DFT (r2SCAN) run on β-Ga2O3 in C2/m, B on O's site, on the 4i site with 3 Ga neighbours at a mean 1.91 Å (remark: this charge state isn't settled) finished: distance from the B atom to its nearest neighbour, O (charge +5) = 1.47 Å, displacement of the B atom from the lattice site (charge +5) = 3.45 Å, distance from the B atom to its nearest neighbour, O (charge +3) = 1.47 Å, displacement of the B atom from the lattice site (charge +3) = 1.79 Å, distance from the B atom to its nearest neighbour, O (charge +2) = 1.44 Å, displacement of the B atom from the lattice site (charge +2) = 2.09 Å
ωB97M-V//r²SCAN+rVV10 run on amorphous Si₃N₄ with 4.3×10¹⁴ cm⁻² NH₂ and 4.3×10¹⁴ cm⁻² NH, reaction N-H* + Ru(tmm)(CO)3 → N-Ru(CO)3(tmm·H)* (Ru(tmm)(CO)3 = tricarbonyl(trimethylenemethane)ruthenium) at a full inhibitor layer of benzenethiol (bound by PhSH + NH2* → C6H5S* + NH3; 3.4 per nm²), surface cell area 1.16 nm² (remark: not checked against measurements; from a constrained structure, not a true saddle; its edge-sharing tetrahedra may be unusually reactive; one patch of a glass that a learned potential made; the slab has a lower form) finished: transition-state energy (relative to the separated reactants) = 3.70 eV, activation barrier (from the adsorbed state) = 4.28 eV, shift of the transition-state energy by the inhibitor (inhibited less uninhibited surface, each at its best site) = 3.15 eV
harmonic transition-state theory on r²SCAN+rVV10//rev-vdW-DF2 run on decomposition of surface-bound MoO₂Br₂ to surface-bound MoO₂Br and Br on Mo(110) with 7.1 coadsorbed NH per nm², supercell area of 1.12 nm² (remark: the same calculation in rev-vdW-DF2 missed its lab check on clean surfaces' barriers; the layer has a lower arrangement that the search missed; the layer rearranges into a higher form than its reference, and a lower one may exist; the search may have missed a lower arrangement of the layer; may be too fast, as any rise to the separated fragments isn't counted) finished: log10 of the reaction probability per collision from the gas (300 °C, if the layer doesn't block it) = 0.0
DFT (LDA) run on Be-doped wurtzite ZnO with Be on 33.3% of cation sites, relaxed lattice parameters and positions (zero stress), one Zn₃₂Be₁₆O₄₈ SQS, no configurational averaging (remark: the same calculation in r2SCAN+rVV10 missed its lab check) finished: optical permittivity perpendicular to c = 4.05, optical permittivity along c = 4.14
DFT (r2SCAN) run on sandwich of non-crystalline HfO₂ between tungsten (110) slabs enriched in oxygen by 6.2 atoms per nm², O atom (bonded to 3 Hf at 2.07 to 2.23 Å; 5.0 Å into the amorphous HfO2 from the electrode's outer plane) in a stack (remark: one small model of the interface; the stack has a lower, rebuilt form) finished: Bader charge of O (ground state) = -1.32 e, gain of electrons on the atom with a core hole (in the bands within about 1 eV of the Fermi level) = 0.00
DFT-PBEsol run on anatase titanium dioxide, Va_O-mediated C_O diffusion, path: the lowest for long-range travel along one line, charge 0 (remark: a rival form or path lies close; not checked against measurements) finished: migration volume (positive if pressure raises the barrier) = 0.6 Å³, slope of the migration barrier with tensile biaxial strain in the (001) plane = -29 meV/%, slope of the migration barrier with tensile strain under uniaxial stress along [100] (minimum over orientations) = -60 meV/%, slope of the migration barrier with tensile strain under uniaxial stress along [100] (maximum over orientations) = 36 meV/%
hybrid DFT (HSE06) run on hexagonal lanthanum oxide, Re replacing La finished: distance from the Re atom to its nearest neighbour, O (charge +4) = 1.86 Å, displacement of the Re atom from the lattice site (charge +4) = 0.24 Å, distance from the Re atom to its nearest neighbour, O (charge +3) = 1.73 Å, displacement of the Re atom from the lattice site (charge +3) = 0.43 Å, distance from the Re atom to its nearest neighbour, O (charge +2) = 1.85 Å, displacement of the Re atom from the lattice site (charge +2) = 0.44 Å
rev-vdW-DF2 run on ZrSi2 in Cmcm, (130) surface, outer planes as cut: Si/Zr/Si/Si at depths of 0.0/0.1/0.3/1.7 Å, axes: 3.7 × 14.8 × 3.7 Å (remark: not checked against measurements) finished: surface energy = 2.57 J/m²
r²SCAN+rVV10 run on Sc-doped wurtzite GaN with Sc on 33.3% of cation sites, (0001) layer biaxially strained by +1%, one Ga₃₂Sc₁₆N₄₈ quasirandom cell, no configurational averaging finished: volume per cation site = 24.68 Å³, c/a ratio = 1.541, mean internal parameter u = 0.3913, mean in-plane stress (positive if tensile) = 2.8 GPa
r²SCAN+rVV10 run on amorphous SiO2 of low density, one Ar atom, at one cell's lowest site, centred 3.35 Å from the nearest atom of the undisturbed glass, closest contact Ar to O 3.36 Å, at rest (remark: the glass is a bond-switching model) finished: Bader charge of Ar = 0.00 e, largest displacement of an atom of the glass = 0.02 Å, strain energy of the glass = 0.00 eV
harmonic transition-state theory on optB88-vdW//rev-vdW-DF2 run on formation of CH₃C(O)CHC(CH₂)O* and H* from acac* on the Rh(111) slab, acac: acetylacetonate (remark: the same calculation in rev-vdW-DF2 missed its lab check on barriers) finished: log10 of the forward rate constant in s⁻¹ (200 °C) = 9.8, log10 of the forward rate constant in s⁻¹ (300 °C) = 10.4, log10 of the forward rate constant in s⁻¹ (400 °C) = 10.9, log10 of the backward rate constant in s⁻¹ (300 °C, per site at unit coverages) = 7.0
LAK on r²SCAN geometries run on non-crystalline In–Ga–Zn oxide with [In]:[Ga]:[Zn] = 1:3:2, O atom (bonded to 1 In, 1 Ga and 1 Zn at 1.88 to 2.10 Å), quenched sample no. 2, free of defects (remark: such values missed their lab check; a learned potential made the glass) finished: quadrupole coupling C_Q of ¹⁷O = 4.83 MHz
rev-vdW-DF2 run on bare W(110), ordered monolayer of the phosphonic acid C4H11O3P (R-PO(OH)2 → RPO3H* + ½ H2, R = butyl), 3.54 molecules per nm², 1 per cell (remark: not checked against measurements) finished: reaction energy per molecule (from the uncoated surface and the gas, negative if favourable) = -2.94 eV, reaction energy per area (from the uncoated surface and the gas, negative if favourable) = -10.4 eV/nm², work function of the uncoated surface = 5.10 eV
RPBE run on a 5-atom Al cluster on TiN(111), with a full layer of O in the places of the next N, lowest form found, unreacted with the surface (remark: the same calculation in r2SCAN+rVV10 missed its lab check; a larger cell may hold a lower, longer shape; an idealized termination) finished: binding energy per atom against isolated adatoms (positive if bound) = -0.13 eV, energy to detach one atom as an isolated adatom = -0.49 eV, energy per atom relative to the bulk metal = 0.28 eV, binding energy per atom against free atoms (positive if bound) = 2.87 eV, energy to split into adsorbed clusters of 3 and 2 atoms = 0.06 eV
ωB97M(2) with measured sublimation enthalpies and rev-vdW-DF2's formation energy of the solid run on reaction Ti(CH3)2Cp2(g) + 7/2 [AlI3]2(g) + 17/2 H2(g) → Al3Ti(s) + 2 AlCp(g) + 2 Al(CH3)I2(g) + 17 HI(g) (remark: the same calculation in ωB97M-V missed its lab check) finished: reaction enthalpy at 298 K = 21.05 eV
ωB97X-D3(BJ) run on gaseous GaH(AsH3), name: (arsine)hydridogallium finished: zero-point energy = 0.768 eV, lowest harmonic wavenumber = 57 cm-1, highest harmonic wavenumber = 2310 cm-1
HSE06 on r²SCAN+rVV10 geometries run on monolayer GaSe-type AlS on a polar monolayer of CuInP2S6, √3×√3 on 1×1 cells, rotated by 30°, the polar layer strained to fit, the polar layer's dipole towards GaSe-type AlS, which lies on its side with the Cu (remark: not checked against measurements) finished: valence band offset (GaSe-type AlS's edge minus the polar layer's) = -0.143 eV, valence band edge of GaSe-type AlS relative to the vacuum below the polar layer = -7.253 eV, conduction band offset (GaSe-type AlS's edge minus the polar layer's) = -0.176 eV, conduction band edge of GaSe-type AlS relative to the vacuum below the polar layer = -4.514 eV
r²SCAN+rVV10 run on t-HfO₂ (110) slab in vacuum (P42/nmc, 8 cation layers), indices referred to a 3.6 × 3.6 × 5.2 Å cell, in-plane lattice parameters optimized, as-cut areas used, clean surfaces (remark: not checked against measurements; the k-mesh can miss a band edge) finished: electron affinity (from the bulk band edge, mean of both faces) = 3.20 eV
PBE0-D3(BJ) run on gaseous GaMe2(nBu) finished: dipole moment = 0.57 D, HOMO energy = -6.92 eV, calculated HOMO-LUMO gap = 6.63 eV, zero-point energy = 506.7 kJ/mol, standard entropy at 298 K = 446 J/(mol K), harmonic wavenumber of the strongest infrared band = 774 cm-1
LAK on r²SCAN geometries run on a-InGaZnO₄ (cooling rate 3 K/ps), Ga atom (bonded to 4 O; 3.41 Å from the defect) at interstitial H (charge -1; as a hydroxyl; nearest metals Ga at 2.4 Å, In at 2.4 Å, Zn at 2.4 Å, In at 2.7 Å and Ga at 3.4 Å) (remark: such values missed their lab check; a learned potential made the glass; metals trap two of the electrons, and in HSE06 such forms are almost never as stable as charge +1; includes a lasting rearrangement of the glass) finished: quadrupole coupling C_Q of ⁷¹Ga = 13.2 MHz
hybrid DFT (HSE06) run on ceria (CeO2) in Fm-3m, interstitial Zn finished: distance from the Zn atom to its nearest neighbour, O (charge +2) = 2.04 Å, distance from the Zn atom to its nearest neighbour, O (charge +1) = 2.04 Å
r²SCAN-D4/SMD//B3LYP-D4 with no outer waters run on aqueous conversion of [MoO(H2O)5]²⁺ (distorted octahedral, singlet) to [Mo(OH)2(H2O)4]²⁺ (octahedral, triplet), liquid water as the balancing species (remark: not checked against measurements) finished: standard Gibbs energy change at 25 °C = -10.5 kJ/mol
r²SCAN+rVV10//rev-vdW-DF2 run on the reaction Ru(EtCp)2* → Ru(EtCp)* + (EtCp)* on Ru(0001) precovered with 7.5 O per nm², 1.59 nm² cell (remark: the same calculation in rev-vdW-DF2 missed its lab check on clean surfaces' barriers; the clean surface's value is doubtful; DFT didn't follow the whole path) finished: energy of the transition state less that on the clean surface, both relative to the gas = 0.34 eV
RPBE+D4 run on Ag at the coincidence interface between Cu(111) and bilayer graphene, one solute atom in 0.66 nm², cells matched 12:13 at the surfaces, in-plane twist 16.1°, graphene strains -1.5% and -1.5% (remark: the same calculation in r2SCAN missed its lab check; an idealized interface, with no sites tried inside the graphene) finished: Rice-Wang change in the work of separation per solute atom (negative if embrittling) (solute on the graphene fracture surface) = 2.52 eV